Computed values

formula  system  theory  remark  stable charge across the gap of Si [e]
an O dangling bond (backed by one Si) with added H near the interface of SiO2 on Si(001) under 1.5% biaxial tension  5.4 Å into the amorphous SiO2 from interface 1  HSE06  one site in one model; shallow levels aren't counted; a lower structure may be missing  0.00
interstitial O near the interfaces of the HfO<sub>2</sub>/SiO<sub>2</sub>/Si(001) structure  2.0 Å into the amorphous SiO2 from interface 2, the first interface of SiO2 with HfO2, bonded to 1 Hf + 1 Si at charge -2  HISS  one site in one model; shallow levels aren't counted  -2
H interstitial close to the Si(001)/Si<sub>3</sub>N<sub>4</sub> interface  1.5 Å from interface 2 in a-Si<sub>3</sub>N<sub>4</sub>, bonded to 1 N for q = +1 and to 1 Si for q = -1  HSE06  one site in one model; shallow levels aren't counted  1